DFT results

EAM (force field) gives NiPt3 (P4/nmm) a volume per atom of 13.8 Å³ per atom. MACE-MPA-0 (machine-learned potential) gives ordered Hg0.75Zn0.25S0.5Se0.5 (P3m1) a lowest ω_opt(Γ) (< 0 if imaginary) of 19.20 1/cm. DFT-r2SCAN gives Nb2MoO8 (Cmm2) (+2% equibiaxial strain in (001)) a hole conductivity effective mass (directional harmonic mean) of 2.428 m₀ and a mean biaxial stress (tension positive) of 9.253 GPa. TM predicts that 2H-tungsten(IV) telluride (at a pressure of 1 GPa) (remark: doubtful) has a hole conductivity effective mass (directional harmonic mean) of 1.204 m₀. OFR2 predicts that MoV2N (P4/nmm) has an E_form of -0.46 eV per atom. DFT-r2SCAN gives TaCoGe (P4_222) a DOS near EF (about ±0.4 eV) of 0.488 states/eV per atom and a ΔE vs. F-43m order of 464.0 meV atom⁻¹. DFT-r2SCAN predicts that PdAu3Sn6 (P3m1) (-2.4% biaxial strain in the (0001) plane) (remark: doubtful: the average over energy may be far from the value at the Fermi level itself, and can even change the other way) has a DOS near EF (about ±0.2 eV) of 0.409 states/eV per atom. DFT-HSE06 gives Zr3Ta3In2 (I4mm) (with the lattice vectors of Ta3Nb3In2) a DOS near EF (about ±0.2 eV) of 0.582 states/eV per atom. PET-OMat-S (machine-learned potential) predicts that NbB4 (Immm) has a lowest ω_opt(Γ) (< 0 if imaginary) of 338.7 1/cm. DFT (LDA) gives CaPbSn2O6 (Fm-3m) (remark: doubtful: it includes the strain energy of another functional's geometry) a relative energy vs. the Pmm2 polymorph of 31.04 meV atom⁻¹. PET-OMat-S (machine-learned potential) gives Sn5Ge4Si3 (P3m1) a B0 of 48 GPa. DFT-r2SCAN gives Fe5Te4 (I4/m) a total magnetic moment per atom of 1.51 μ_B/atom. B3LYP gives ordered Sn0.25Ge0.75Te (Pmmm) (at a pressure of 0.5 GPa) a calculated Eg (direct) of 0.468 eV. PET-OMat-S (machine-learned potential) gives Au3TaSe4 (P-42m) a volume per atom of 25.8 Å³ per atom. EAM (force field) predicts that Co5Al (P-62m) (+2% equibiaxial strain in (0001)) has a volume per atom of 11.1 Å³ per atom. DFT-r2SCAN gives AgCd2AlSe4 (Fmm2) a calculated energy gap of 1.29 eV. BLYP gives Ru7Co (Fm-3m) a DOS near EF (about ±0.2 eV) of 1.083 states/eV per atom. DFT-PBEsol predicts that Co2AuSn (P4/mmm) (+2% biaxial strain in the (100) plane, other dimensions held) has a total magnetic moment per atom of 0.31 μ_B/atom. DFT-r2SCAN predicts that ZrTiVN3 (P3m1) (+2.4% equibiaxial strain in (0001)) has a calculated energy gap of 0.00 eV. DFT-HSE06 gives stannite-type Cu2ZnSiTe4 (+3% equibiaxial strain in (110)) a calculated energy gap of 0.74 eV. When unstrained Cu2ZnSiTe4 (stannite, I-42m) is measured, the band gap is 1.47 eV (300 K, direct). r2SCAN+D3(BJ) gives C9H8BrNTe (P-1) (remark: doubtful: it includes the strain energy of another functional's geometry) an E_form of 0.07 eV per atom. DFT-PBEsol gives CaMgCo2Si2 (P-3m1) a volume per atom of 15.8 Å³ per atom. MACE-MPA-0 (machine-learned potential) predicts that Ti4NbCN4 (R3m) has a B0 of 277 GPa. vdW-DF predicts that AgScInAl (Pmmm) has a DOS near EF (about ±0.2 eV) of 0.558 states/eV per atom and a Fermi-surface average of vF of 5.944 10⁵ m/s.